- Pu2Cs2F7 (space group No. 65): r2SCAN+U theoretical band gap Eg 0.00 eV